Calculated properties

When a surface Hf atom (bonded to 6 O, and to F of the adsorbate; 1.9 Å below the adsorbate-free surface's top heavy atom) beside intact adsorbed hexafluorobutadiene on hydroxylated m-HfO2(-111) with terminal and bridging OH coverages of 2.3 and 2.3 nm⁻² (surface coverage 0.76 nm⁻²) is calculated with PBEsol ΔSCF on r2SCAN+rVV10 geometries (remark: its lab check passed, but had no case like this; a bond of the surface opens; less sure for a transition metal in a compound), the Hf 4f7/2 BE shift from the substrate signal is 0.19 eV.